Ga2InPSb2 [P3m1], on the lattice of Ga2InAsSb2 by DFT (PBEsol) -> mean NN distance 2.608 Å, mean P-site bond distance (CN = 4) 2.567 Å
GeSb2Se4, nanosheet, biaxially strained in plane by -1% by rev-vdW-DF2 -> mean NN distance 2.775 Å, vertical height h between the lowest and highest atoms 10.65 Å, min. Se–1NN distance 2.625 Å, distance from Se to its farthest first-shell neighbor 2.995 Å
Nb5C6 [P6_3/mcm], fixed Nb5N6 cell by DFT (PBE) -> mean NN distance 2.159 Å, mean C-site bond distance (CN = 5) 2.168 Å
IrNiGeSi [Pmn2_1], +3% shear deformation between [010] and [001] by DFT (PBEsol) -> mean NN distance 2.382 Å, min. Ge–1NN distance 2.381 Å, distance from Ge to its farthest first-shell neighbor 2.825 Å
CoNiGeSi [Pmn2_1], uniaxial ε_[010] = +2.4%, ε_⊥ = 0 by DFT-LDA -> mean NN distance 2.280 Å, min. Ge–1NN distance 2.323 Å, distance from Ge to its farthest first-shell neighbor 2.729 Å
W2TeO9 [Cmmm], +4.5% shear deformation between [001] and [010] by DFT (PBE) -> mean NN distance 1.917 Å, min. W–1NN distance 1.915 Å, distance from W to its farthest first-shell neighbor 1.920 Å
GaAlO3 [R3c], +2.4% uniaxial strain along [0001], other dimensions held by DFT (PBEsol) -> mean NN distance 1.898 Å, min. Al–1NN distance 1.891 Å, distance from Al to its farthest first-shell neighbor 1.988 Å
WTi3SSe7 [P3m1], fixed WMo3SSe7 cell by rev-vdW-DF2 -> mean NN distance 2.513 Å, mean Ti-site bond distance (CN = 6) 2.513 Å
WO2Cl2 [Pmc21], -3% uniaxial strain along [100], other dimensions held by rev-vdW-DF2 -> mean NN distance 1.994 Å, min. W–1NN distance 1.784 Å, distance from W to its farthest first-shell neighbor 1.797 Å
ScGa3O6 [P-3m1], fixed ScIn3O6 cell by DFT (PBEsol) -> mean NN distance 2.091 Å, Ga-site bond distance averaged over the first neighbor shell 2.120 Å
ZrScInC [P-6m2], (10-10)-plane biaxial strain: -3%, cell clamped out of plane by DFT (r2SCAN) -> mean NN distance 2.464 Å, min. Sc–1NN distance 2.290 Å, distance from Sc to its farthest first-shell neighbor 2.330 Å
Pt3Ir5Si4 [P3m1], on the lattice of Pt3Ni5Si4 by DFT (PBEsol) -> mean NN distance 2.358 Å, Ir-site bond distance averaged over the first neighbor shell 2.578 Å
FeZrPTe2, nanosheet by DFT (PBEsol) -> mean NN distance 2.508 Å, vertical height h between the lowest and highest atoms 5.759 Å, unit-cell parameter a 3.645 Å, mean Fe-site bond distance (CN = 6) 2.422 Å
Mo3Sn [Pm-3n], on the lattice of Nb3Sn by DFT (r2SCAN) -> mean NN distance 2.730 Å, mean Mo-site bond distance (CN = 14) 3.082 Å
Ta3Mo2VC6 [Pm], (100)-plane biaxial strain: -4.5%, cell clamped out of plane by DFT (PBE) -> mean NN distance 2.091 Å, min. C–1NN distance 2.026 Å, distance from C to its farthest first-shell neighbor 2.279 Å
AgPd6AuSn4 [C2/m], (001)-plane biaxial strain: +2%, cell clamped out of plane by DFT (PBEsol) -> mean NN distance 2.742 Å, min. Ag–1NN distance 2.861 Å, distance from Ag to its farthest first-shell neighbor 3.149 Å
3R-AgInO2, (10-10)-plane biaxial strain: -3.6%, cell clamped out of plane by DFT (PBEsol) -> mean NN distance 2.023 Å, min. In–1NN distance 2.122 Å, distance from In to its farthest first-shell neighbor 2.142 Å
CaCdBr4 [P2/m], uniaxial ε_[001] = +3%, ε_⊥ = 0 by PBE+D3(BJ) -> mean NN distance 2.836 Å, min. Ca–1NN distance 2.886 Å, distance from Ca to its farthest first-shell neighbor 2.933 Å
ordered YIn0.5Ga0.5O3 [P-6m2], (0001)-plane biaxial strain: +3%, cell clamped out of plane by DFT (PBEsol) -> mean NN distance 2.093 Å, min. Y–1NN distance 2.324 Å, distance from Y to its farthest first-shell neighbor 2.348 Å
SnCdS2 [R-3m], fixed PbCdS2 cell by DFT (PBEsol) -> mean NN distance 2.794 Å, mean Sn-site bond distance (CN = 6) 2.895 Å
CsCl-type CoGa, (001)-plane biaxial strain: -4.5%, cell clamped out of plane by DFT (r2SCAN) -> mean NN distance 2.390 Å, min. Co–1NN distance 2.390 Å, distance from Co to its farthest first-shell neighbor 2.390 Å
MgCdPI [P3m1], (0001)-plane biaxial strain: +1%, cell clamped out of plane by PBE+D3(BJ) -> mean NN distance 2.570 Å, min. P–1NN distance 2.410 Å, distance from P to its farthest first-shell neighbor 2.535 Å
ordered NiGe0.5Si0.5 [Pmm2], uniaxial ε_[100] = +2%, ε_⊥ = 0 by DFT (PBE) -> mean NN distance 2.369 Å, min. Si–1NN distance 2.339 Å, distance from Si to its farthest first-shell neighbor 2.794 Å
ordered Sn0.5Ge0.5SSe [Pm], uniaxial ε_[001] = +2.4%, ε_⊥ = 0 by PBE+D3(BJ) -> mean NN distance 2.544 Å, min. Se–1NN distance 2.570 Å, distance from Se to its farthest first-shell neighbor 2.707 Å
CrO3 [Ama2] by r2SCAN+D3(BJ) (remark: doubtful) -> mean NN distance 1.627 Å, min. Cr–1NN distance 1.584 Å
ordered AlP0.25As0.25Sb0.5 [Pm], fixed Ga4PAsSb2 cell by DFT (PBE) -> mean NN distance 2.492 Å, mean Al-site bond distance (CN = 4) 2.569 Å
ordered Ga0.75Al0.25P [R3m], +6.75% shear deformation between [1-100] and [11-20] by DFT (PBEsol) -> mean NN distance 2.334 Å, min. P–1NN distance 2.331 Å, distance from P to its farthest first-shell neighbor 2.387 Å
ordered Y3Sc0.5Al0.5N4 [C2/m], uniaxial ε_[001] = -3%, ε_⊥ = 0 by DFT (PBEsol) -> mean NN distance 2.305 Å, min. Al–1NN distance 2.203 Å, distance from Al to its farthest first-shell neighbor 2.232 Å
FeCo2NiB2 [Cm], (010)-plane biaxial strain: +2%, cell clamped out of plane by DFT (PBEsol) -> mean NN distance 2.120 Å, min. B–1NN distance 2.082 Å, distance from B to its farthest first-shell neighbor 2.174 Å
Ga3AlAs4 [Amm2], +6.75% shear strain between [100] and [010] by DFT (PBEsol) -> mean NN distance 2.462 Å, min. As–1NN distance 2.458 Å, distance from As to its farthest first-shell neighbor 2.467 Å
Zr2Ga6C [Fm-3m], fixed Ti2Ga6C cell by DFT (PBEsol) (remark: doubtful) -> mean NN distance 2.287 Å
Sn2PbSi [P-4m2], on the lattice of Sn2GeSi by DFT (r2SCAN) -> mean NN distance 2.581 Å, mean Pb-site bond distance (CN = 4) 2.734 Å